MACE-MPA-0 (machine-learned potential) predicts that Mg2FeH6 (Fm-3m) (+2.25% shear strain between [110] and [001]) has a lowest optical phonon at the zone centre (negative if imaginary) of 179.6 cm⁻¹.
r2SCAN+rVV10 predicts that cubic NbCoCu<sub>4</sub> (F-43m) (remark: doubtful: the average over energy may be far from the value at the Fermi level itself, and can even change the other way) has a density of states within about 0.2 eV of the Fermi level of 0.374 states/eV per atom.
DFT (r2SCAN) gives orthorhombic PdSiTe (Pca2<sub>1</sub>) a bulk modulus of 102 GPa.
Stillinger-Weber (force field) gives rhombohedral Hg<sub>6</sub>S<sub>5</sub>Te (R3) a lowest optical phonon at the zone centre (negative if imaginary) of 50.35 cm⁻¹.
PBEsol+DMFT predicts that orthorhombic Mn<sub>3</sub>Pt<sub>4</sub>Ni (Cmmm) (+3.6% [100] uniaxial strain) has a largest lasting moment of a d shell in the paramagnet of 3.795 μB and a largest instantaneous moment of a d shell of 3.923 μB.
optB86b-vdW predicts that hexagonal BaAg<sub>2</sub>Sn<sub>3</sub> (P6/mmm) has a density of states within about 0.2 eV of the Fermi level of 0.426 states/eV per atom.
DFT (r2SCAN) predicts that hexagonal ZrPo (P6<sub>3</sub>/mmc) has a density of 9.403 g/cm³, a mean distance to the nearest neighbour of 3.047 Å, a lattice constant a of 3.812 Å, a lattice constant c of 8.427 Å and a mean distance from the Zr site to its 6 nearest neighbours of 3.047 Å. Experiment gives it a = 4.031, c = 6.907 Å (NiAs type, 298 K).
DFT (LDA) gives hexagonal Hf<sub>2</sub>Ti<sub>2</sub>Al<sub>3</sub> (P6/mmm) (+3% [1-100] uniaxial strain) a density of states within about 0.2 eV of the Fermi level of 0.532 states/eV per atom.
DFT (r2SCAN) predicts that Cd2Pb2SbPAs2 (P1) has a density of 6.358 g/cm³, a mean distance to the nearest neighbour of 2.660 Å, a lattice constant a of 6.256 Å, a lattice constant b of 6.284 Å, a lattice constant c of 12.51 Å and a mean distance from the Cd site to its 4 nearest neighbours of 2.685 Å.
SOGGA gives MgRh4ZnGa2 (P4/mmm) (P4/mmm order with 100% unlike pairs) a density of states within about 0.4 eV of the Fermi level of 0.319 states/eV per atom.
DFT (PBEsol) predicts that trigonal Cu<sub>2</sub>HfP<sub>2</sub> (P-3m1) (biaxially strained by -1.5% in the (0001) plane, cell otherwise fixed) has a lowest optical phonon at the zone centre (negative if imaginary) of 123.9 cm⁻¹.
HSE06+BSE predicts that cubic KNbO<sub>3</sub> (Pm-3m) (+0.5% [001] uniaxial strain) has a reflectance at 589 nm of 20.48 % and a refractive index at 589 nm of 2.653. Measurements on unstrained KNbO3 (Amm2) find a refractive index of 2.2 (single crystal, at 633 nm).
PET-OMAD-S (machine-learned potential) predicts that triclinic Sb<sub>4</sub>As<sub>2</sub>SeS<sub>2</sub> (P1) (ordered variant in Cm) has a volume of 26.6 Å³/atom.
DFT (r2SCAN) predicts that trigonal MgHg<sub>4</sub>S<sub>5</sub> (P3m1) (-1% [1-100] uniaxial strain) has a mean transverse strain of 0.368 %.
MACE-MPA-0+D3(BJ) (machine-learned potential) predicts that AsSeCl (P21/m) (remark: without LO-TO splitting) has a highest zone-center phonon of 269 cm-1.
TPSSh gives rhombohedral CaBi<sub>2</sub>TiO<sub>6</sub> (R3) (16 GPa) a calculated smallest direct gap of 3.558 eV.
DFT (PBEsol) predicts that tetragonal Sr<sub>2</sub>TaPt<sub>4</sub>Si<sub>3</sub> (P-4m2) (remark: without LO-TO splitting) has a highest zone-center phonon of 337 cm-1.
hybrid DFT (HSE06) predicts that K3Li2Nb5O15 (P4/mbm) (+1.5% biaxial strain in the (110) plane) has a volume of 12.9 Å³/atom.
rev-vdW-DF2 predicts that trigonal Pb<sub>2</sub>W<sub>2</sub>S<sub>3</sub>Se<sub>5</sub> (P3m1) has a formation energy of -0.11 eV/atom.
DFT (PBEsol) gives tetragonal Sc<sub>5</sub>Ag<sub>4</sub>Al (P4/mmm) a lowest optical phonon at the zone centre (negative if imaginary) of 55.10 cm⁻¹.
DFT (PBEsol) predicts that cubic Rh<sub>2</sub>AuGe (Fm-3m) has a formation energy of -0.14 eV/atom.
DFT (PBEsol) predicts that hexagonal Au<sub>2</sub>SnSb (P-6m2) has a density of states within about 0.2 eV of the Fermi level of 0.417 states/eV per atom.
hybrid DFT (HSE06) predicts that tetragonal UCuP<sub>2</sub> (I4/mmm) (under biaxial strain of +1.5% in the (001) plane) has a calculated band gap of 0.00 eV.
TM predicts that rhombohedral AgVF<sub>6</sub> (R-3) has a volume of 13.0 Å³/atom.
MACE-MPA-0 (machine-learned potential) gives rhombohedral NiCu<sub>3</sub>Al<sub>3</sub> (R3m) a lowest optical phonon at the zone centre (negative if imaginary) of 56.06 cm⁻¹.
r2SCAN+D3(BJ)-ATM predicts that trigonal Mg<sub>2</sub>ScAs<sub>2</sub> (P-3m1) has a calculated band gap of 0.00 eV.
DFT (PBEsol) gives trigonal TaNbSi<sub>3</sub>C<sub>5</sub> (P3m1) (-1% [1-100] uniaxial strain) a density of states within about 0.2 eV of the Fermi level of 0.356 states/eV per atom, an energy relative to the unstrained cell of 1.351 meV/atom and a uniaxial stress, positive in tension of -3.508 GPa.
PBE+U predicts that hexagonal Eu<sub>3</sub>Nd<sub>4</sub>Hg<sub>3</sub> (P6<sub>3</sub>mc) has a volume of 34.4 Å³/atom.
hybrid DFT (HSE06) gives CaInAlSe4 (I-4) (-1% biaxial strain in the (100) plane) a lattice constant c of 9.407 Å, a density of 4.002 g/cm³, a mean distance to the nearest neighbour of 2.486 Å, a shortest distance from In to its first shell of neighbours of 2.581 Å, a longest distance from In to its first shell of neighbours of 2.585 Å and a strain normal to the (100) plane of 0.718 %.
hybrid DFT (HSE06) predicts that infinite-layer CaFeO<sub>2</sub> (P4/mmm) has a calculated band gap of 0.00 eV.
PET-MAD-S 1.6 (machine-learned potential) predicts that tetragonal LaV<sub>2</sub>Si<sub>2</sub>C (P4/mmm) has a volume of 15.3 Å³/atom.
SevenNet-0 (machine-learned potential) gives rhombohedral Cr<sub>3</sub>NiSi<sub>4</sub> (R3) an elastic constant C44 of 36.42 GPa, a Poisson's ratio (Hill average) of 0.400, a longitudinal speed of sound in a polycrystal of 6.022 km/s, a transverse speed of sound in a polycrystal of 2.460 km/s and an elastic Debye temperature of 362.4 K.